{"compound": "Zn2STe", "space_group": "I-42d", "method": "DFT-PBEsol", "volume [Å3/atom]": 23.2}